Computed values

We ran DFT (LDA) on rutile TiO2 with 1 Sn for Ti in 8 formula units ((110) film clamped to the lattice of SnO2, space group Cm, the ideal rutile cell's axes a ≤ b, single domain at 0 K and fixed strain) (remark: the same calculation in r2SCAN+rVV10 missed its lab check; the cell is polar, so this may be a frozen ferroelectric's response; undoped rutile TiO2 comes out much too soft) and found that its lowest principal static permittivity is 55.2, its middle principal static permittivity is 79.6 and its highest principal static permittivity is 89.6.